Compound & Space group & Case & Functional & Remark & Result \\
\hline
clean (100) surface of silicon with buckled dimers in a p(2×2) arrangement & - & one impact of a neutral 50 eV Ar atom, incident along the normal, aimed at a point 0.1 Å from the middle of the widest gap between the top atoms, on a line that passes 2.00 Å from Si 1.4 Å below the top and 0.10 Å from Si 2.7 Å below the top, slab at 0 K & r2SCAN molecular dynamics & not checked against measurements; the slab is thin for this impact; one trajectory, not a mean & outgoing kinetic energy of the scattered argon projectile 1.21 eV; reflected Ar energy as a percentage of its incident energy 2.4 %; kinetic energy of the Si ejected from the back 25.72 eV; exit angle of the Si ejected from the back (from the normal) 5 degrees; angle of emergence of the backscattered Ar from the normal 8 °; scattering angle of reflected Ar relative to the incident direction 172 ° \\
cubic RhAl & Pm-3m, cubic & rhodium atoms randomly occupying aluminum lattice sites, 11.8 per 100 lattice sites, or 24% of the Al sites, atoms at rest, averaged over directions & LDA + Kubo-Greenwood on PBEsol geometries & not checked against measurements; a cell changed shape, which a film might not allow & residual resistivity ρ$_0$ 158 micro-ohm cm; concentration-normalised residual resistivity of the defects 13 μΩ cm per % of sites \\
antipolar orthorhombic Pbca HfO$_2$ with an uncompensated oxygen-vacancy concentration of 1.56% of O sites & - & clamped to the polar phase's (111) plane at 0% biaxial strain, in its own lowest orientation, Hf32O63 cell & r2SCAN+rVV10 & - & Q$_{Bader}$(Hf), mean 2.69 e; Q$_{Bader}$(O), mean -1.37 e \\
vacancy-compensated Ba-doped HfO$_2$ (monoclinic, P21/c) with 6.25% Ba on cation sites and 3.12% vacancies on O sites & - & clamped to the polar phase's (001) plane at 0% biaxial strain, in its own lowest orientation, one quasi-random Hf30Ba2O62 cell & r2SCAN+rVV10 & - & volume/cation 35.07 Å^3; mean of the two in-plane normal stresses (positive in tension) 0.7 GPa \\
monoclinic ZrO2 & P21/c & As on Zr's site, in its lowest form at each charge & r²SCAN & not checked against measurements & lowest eigenvalue of the elastic dipole tensor in charge state +1, with the Fermi level at the VBM (positive for lattice expansion) -18.0 eV; intermediate principal value of the elastic dipole tensor (positive = expansive) for charge state +1, Fermi level at the VBM -5.1 eV; highest elastic dipole principal value for the defect with charge +1, Fermi level at the top of the valence band (expansion positive) 3.7 eV \\
gas-phase reaction [Ga(OiPr)]2 → 2 Ga(OiPr) & - & - & a collision-limit estimate on CCSD(T)//PBE0-D3(BJ) & not checked against measurements & log10 of an upper bound on the high-pressure rate constant in s⁻¹ at 200 °C 6.1; log10 of an upper bound on the high-pressure rate constant in s⁻¹ at 300 °C 8.5; log10 of an upper bound on the high-pressure rate constant in s⁻¹ at 400 °C 10.2 \\
C$_2$H$_4$/Mo(110) & - & - & RPBE//rev-vdW-DF2 & the same calculation in rev-vdW-DF2 missed its lab check & adsorption energy ΔE$_{ads}$ (exothermic negative) -0.95 eV; ΔE$_{form}$ (ref. CH$_4$(g) and H$_2$(g)) 1.48 eV \\
amorphous indium gallium zinc oxide with an atomic ratio of In:Ga:Zn = 1:1:4 & - & In atom (bonded to 5 O; 3.66 Å from the defect) at an O vacancy holding one H (charge -1; as H on metal; the missing O was bonded to 4 Zn; nearest metals Zn at 1.1 Å, Zn at 1.6 Å, Zn at 2.2 Å, Zn at 3.2 Å and Zn at 3.3 Å) & r²SCAN & not checked against measurements; a learned potential made the glass; metals trap two of the electrons, and in HSE06 such forms are almost never as stable as charge +1; includes a lasting rearrangement of the glass; without the cell's charged background, about 0.2 eV higher per unit of positive charge; with the core hole its sign may differ & initial-state indium 1s core-electron binding energy minus its mean value in the film without defects 0.10 eV; initial-state In 1s core-level shift (CLS) from the same atom's binding energy in the pristine structure 0.02 eV \\
wurtzite-structure Al$_{0.75}$Sc$_{0.25}$N with 8.33% of its cation sites occupied by B & - & (0001) film at +1% biaxial strain, one quasi-random Al32Sc12B4N48 cell & r²SCAN & not checked against measurements & static dielectric tensor component ε$_{11}$ = ε$_{22}$ at constant strain (3 ∥ c) 9.81; ε$_{33}$^S (static) 12.71 \\
In in place of one Si atom 4.5 Å below the Si-terminated CoSi2(111) surface & - & - & RPBE on rescaled rev-vdW-DF2 geometries & the same calculation in rev-vdW-DF2 missed its lab check on pure metals; the thin clean slab is slightly more stable with its upper planes slid & substitutional impurity formation energy (μ_In set by gaseous InH$_3$ minus 3/2 H$_2$, μ_Si by bulk solid Si) 0.34 eV; seg. energy (ref. like site at depth 6.1 Å, negative favors this site) 0.00 eV \\
splitting of adsorbed O$_2$ into 2 adsorbed oxygen atoms on the rhodium (111) surface carrying 3.0 CH$_2$CHCH$_2$ species per square nanometer & - & 1.01 nm² cell & RPBE//rev-vdW-DF2 & not checked against measurements & reaction energy for separately adsorbed reactants and products -2.35 eV \\
reaction of the MoO$_3$ model cluster MoO$_2$(OH)-OMoO$_2$OH with two molecules of HF in water that breaks the Mo–O bond & - & 3 further explicit waters, etchant at 1 mol/L, its parts already together, an alternative to the lowest path found, a path on which the metal first binds the new group & PBE0-D3(BJ)/SMD//B3LYP-D4 & this method missed its lab check; the metal has fewer neighbors than in many solids, so may react far more easily than its film; the metal may hold too few waters; ωB97M-V's barriers on metals are below measured ones; forms with a further bridge, which can be much lower, were left out & Gibbs free energy barrier at 25 °C (largest rise from the reactants or any preceding minimum) 27.7 kJ mol⁻¹ \\
a-InGaZnO$_4$ at a low density of 4.75 g/cm³ & - & Ga atom (neighbours O at 1.73, 1.79 and 1.81 Å; nearest metal Ga at 2.96 Å; 2.45 Å from the defect) at an O vacancy (charge +2; the missing O was bonded to 1 In and 1 Ga; nearest metals In at 2.4 Å, Ga at 2.5 Å, In at 3.0 Å, Ga at 3.3 Å and Zn at 3.3 Å) & r²SCAN & not checked against measurements; a learned potential made the glass; includes a lasting rearrangement of the glass; without the cell's charged background, about 0.2 eV higher per unit of positive charge; with the core hole its sign may differ & initial-state gallium 1s core-electron binding energy minus its mean value in the film without defects 1.00 eV; initial-state Ga 1s core-level shift (CLS) from the same atom's binding energy in the pristine structure 1.20 eV \\
the gas-phase dissociation PO2I → PO2 + I & - & - & CCSD(T)//ωB97X-D3(BJ) & not checked against measurements & bond cleavage energy at 0 K 2.14 eV \\
single Ta atom on free-standing ML 1T-TiS$_2$ with a top-bottom S vacancy pair at the shortest possible separation & - & - & r2SCAN+rVV10 & this method missed its lab check; includes a lasting relaxation of the sheet; the empty opening is metastable; a lower state that displaces an atom of the sheet isn't counted & −ΔE$_{ads}$ at the most stable site, relative to the free atom 6.98 eV; most favorable site energy measured from bulk tantalum 1.33 eV; energy at the global minimum site vs. adatom on the pristine sheet -0.47 eV \\
monoclinic MoO$_2$Cl$_2$ & Cc, monoclinic & - & r2SCAN+rVV10//rev-vdW-DF2 & not checked against measurements; has imaginary modes & formation energy per atom (from solid Mo and O₂ gas and Cl₂ gas) -1.66 eV per atom \\
Zr_Mo in free-standing monolayer 2H-MoTe$_2$ & - & - & rev-vdW-DF2 & such values missed their lab check & (−/2−) level relative to the valence band maximum 1.04 eV; (−/2−) level's depth below the conduction band minimum 0.07 eV; charge-state transition energy E(-1/-2) on the absolute vacuum scale -4.04 eV \\
O2 on P's site in free-standing monolayer phosphorene & - & - & HSE06 & such values missed their lab check & (+/0) level relative to the valence band maximum -0.03 eV; (+/0) level's depth below the conduction band minimum 1.62 eV; charge-state transition energy E(+1/0) on the absolute vacuum scale -5.49 eV; (0/−) level relative to the valence band maximum 1.27 eV; (0/−) level's depth below the conduction band minimum 0.33 eV; charge-state transition energy E(0/-1) on the absolute vacuum scale -4.19 eV \\
gas-phase reaction SiHCl3 + NH3 → SiHCl2(NH2) + HCl & - & - & CCSD(T)//PBE0-D3(BJ) & - & heat of reaction at 298 K (ΔH, negative if exothermic) 20.7 kJ mol⁻¹ \\
wurtzite AlN & - & sulfur at the nitrogen position next to oxygen at the nitrogen position, charge 0 & r²SCAN & such values missed their lab check, which had only other elements & initial-state Al 2p BE shift vs. pristine bulk (one atom at 3.5 Å from the defect center, lower-valued of 2 distinct environments there) 0.08 eV; initial-state Al 2p core-level binding energy shift relative to the pristine crystal for an atom 3.5 Å from the defect center (higher value of 2 inequivalent site types at that distance) 0.24 eV; initial-state ΔBE(Al 2p) vs. defect-free crystal (single atom at r = 3.6 Å from defect center) -0.67 eV; initial-state ΔBE(Al 2p) vs. defect-free crystal (single atom at r = 5.9 Å from defect center) -0.28 eV \\
post-perovskite NaIrO$_3$ & - & r2SCAN structure, axes a < c < b & r2SCAN + SOC & - & Fermi velocity averaged over the Fermi surface 2.26 ×10⁵ m/s \\
Ru(0001) surface reaction step RuCl4(s) + BH2(s) → RuCl3(s) + BH2Cl(s), with (s) denoting an adsorbed surface species & - & - & harmonic transition-state theory on rev-vdW-DF2 & this method missed its lab check on barriers; further bonds break past the saddle & log10 of the forward rate constant in s⁻¹ at 200 °C, per site at unit coverages 7.5; log10 of the forward rate constant in s⁻¹ at 300 °C, per site at unit coverages 8.5; log10 of the forward rate constant in s⁻¹ at 400 °C, per site at unit coverages 9.3; log10 of the reverse rate coefficient in s⁻¹ per surface site at 300 °C, for unit coverages of the reacting species 11.0 \\
dissociative attachment of a free electron to FeI(CO)$_3$ (gas phase, products Fe(CO)$_3$⁻ and I) & - & - & B2GP-PLYP-D3(BJ)//ωB97X-D3(BJ) & not checked against measurements; a ground state's spin is unsure; spin-contaminated & thermodynamic threshold (T = 0 K) 1.13 eV \\
the gas-phase reaction GaCl2(OAc) → GaCl2 + OAc & - & - & ωB97M(2)//PBE0-D3(BJ) & not checked against measurements & bond strength as the dissociation enthalpy at T = 298 K 453.7 kJ mol⁻¹ \\